DFT results

## c-silicon, (Se_Si + N_Si) complex, charge 0, spin 1/2, about C3v symmetry, nucleus: Si with 4 Si at 2.36 Å, 4.45 Å from the atom with the most spin, mean of 3 alike
PBEsol on HSE06 geometries results
remark: the cell is far too small for this state; sensitive to the k-mesh; the isotropic part lacks core polarization
²⁹Si a_iso: -15.4 MHz
silicon-29 dipolar hyperfine coupling constant (A∥ − A_iso)/2: 0.03 MHz

## 4H-silicon carbide [P6_3mc], complex formed by vanadium at the silicon position and phosphorus at the silicon position, 4H polytype, charge +1, spin 1/2, on the quasi-cubic site of Si and the quasi-cubic site of Si, about C1 symmetry, nucleus: Si with 4 C at 1.87 to 1.89 Å, 3.15 Å from the atom with the most spin
HSE06 results
remark: the isotropic part lacks core polarization
²⁹Si a_iso: -27.9 MHz
silicon-29 dipolar hyperfine coupling constant (A∥ − A_iso)/2: -1.90 MHz